We ran r²SCAN+rVV10 on monoclinic BiTeO4 [Cc] and found that its compression modulus is 94 GPa.

When SmZrSn [I4/mmm] is calculated with r2SCAN, the compression modulus is 75 GPa.

When SrFe(PO4)F2 [P21/c] is calculated with r²SCAN+U, the compression modulus is 94 GPa.

When orthorhombic HfGeTe3 [Pnma] is calculated with r²SCAN+D4, the compression modulus is 19 GPa.

When CaCuGa4 [Cmcm] is calculated with r2SCAN, the compression modulus is 69 GPa.

We ran r2SCAN on monoclinic CrTiSi4 [P2] and found that its compression modulus is 160 GPa.

When Ba3PtO4 [I4/mmm] is calculated with r2SCAN, the compression modulus is 92 GPa.

When holmium ferrite perovskite is calculated with r²SCAN+U, the compression modulus is 199 GPa.

When orthorhombic TiAsTe [Immm] is calculated with r²SCAN+rVV10, the compression modulus is 92 GPa.

We ran r2SCAN on Sc2Co3Ga5 [Ibam] and found that its compression modulus is 126 GPa.

When monoclinic In5As3S3 [Cm] is calculated with r²SCAN+rVV10, the compression modulus is 39 GPa.

We ran r2SCAN on TiMo3 [Immm] and found that its compression modulus is 226 GPa.

When trigonal Pb2K2Ge2O7 [P-3] is calculated with r²SCAN+rVV10, the compression modulus is 47 GPa.

When trigonal In2Ni2Sc [P-3m1] is calculated with r2SCAN, the compression modulus is 108 GPa.

When RbLa2Ag3Te8 [Cm] is calculated with r²SCAN+rVV10, the compression modulus is 25 GPa.

We ran r²SCAN+rVV10 on SrTi(BO3)2 [R-3] and found that its compression modulus is 124 GPa.

We ran r2SCAN on monoclinic CrNi2Se4 [C2/m] and found that its compression modulus is 73 GPa.

We ran r2SCAN on ZnAuF5 [P-1] and found that its compression modulus is 39 GPa.

When trigonal Bi4As2Se3 [P-3m1] is calculated with r2SCAN, the compression modulus is 31 GPa.

We ran r2SCAN on B2 IrSc [Pm-3m] and found that its compression modulus is 181 GPa.

When monoclinic Ni8Co3 [C2/m] is calculated with r2SCAN, the compression modulus is 221 GPa.

When GeP2S6 [R3] is calculated with r²SCAN+rVV10, the compression modulus is 28 GPa.

When NiRuSe4 [P21/c] is calculated with PBEsol, the compression modulus is 127 GPa.

We ran r2SCAN on BaCoO2 [P3121] and found that its compression modulus is 91 GPa.